First-principles data

1. ordered Rb0.5K0.5Au (Fm-3m), P = 2 GPa: AM05 volume 28.8 Å³/atom
2. BaCaVO4 (I4mm): PET-OMat-S (machine-learned potential) volume 14.5 Å³/atom
3. SnPtS4, 2D form: GGA-PBEsol electron affinity 4.84 eV
4. Y2Ga3N5 (Immm): r²SCAN density 6.458 g/cm³, mean distance to the nearest neighbour 2.177 Å, lattice constant a 3.175 Å, lattice constant b 4.677 Å, lattice constant c 15.83 Å, mean distance from the Ga site to its 6 nearest neighbours 2.239 Å
5. In8SeS4Te3 (Cmm2): GGA-PBEsol volume 27.1 Å³/atom
6. FeTaS4 (P-6m2), (0001)-plane biaxial strain: +1.5%: PBE+D3(BJ) strain normal to the (0001) plane -0.681 %
7. CoPt2Ni (Cmmm), (100)-plane biaxial strain: +1.5%: PET-OMat-S (machine-learned potential) (remark: not the ground state) energy relative to the unstrained cell 6.903 meV/atom, mean in-plane stress, positive in tension 5.420 GPa
8. GaAl5P3As3 (P3m1), P = 2 GPa: r²SCAN theoretical smallest direct gap 2.100 eV
9. ordered Ge0.5Si0.5O2 (F-43m): GGA-PBE (remark: doubtful: it includes the strain energy of another functional's geometry) formation energy -2.00 eV/atom
10. ScTiO3 (R-3c), at the lattice parameters of ScYO3: PW91 density of states within about 0.2 eV of the Fermi level 0.764 states/eV per atom, spin polarisation near the Fermi level 100 %, largest spin moment on one atom 0.946 μB
11. CdZn2Se3 (Cm), Imm2 order: PET-MAD-S 1.6 (machine-learned potential) volume 24.6 Å³/atom
12. Ba2TlReO6 (Fm-3m): DFT-LDA theoretical band gap 0.20 eV
13. ordered Ga0.5Al0.5Sb0.25As0.75 (R3m), +4.5% biaxial (11-20) strain at constant perpendicular cell length: DFT-LDA theoretical band gap 0.00 eV
14. HfNb3O8 (Immm): MACE-MPA-0 (machine-learned potential) shear modulus (Hill average) 75.31 GPa, Young's modulus (Hill average) 203.2 GPa
15. C15 TiCo2: EAM (force field) (remark: without LO-TO splitting) highest zone-center phonon frequency 414 cm-1
16. PtCo3CuAl3 (P4mm): PET-OMat-S (machine-learned potential) elastic constant C44 124.2 GPa, Poisson's ratio (Hill average) 0.305, longitudinal speed of sound in a polycrystal 5.643 km/s, transverse speed of sound in a polycrystal 2.990 km/s, elastic Debye temperature 432.2 K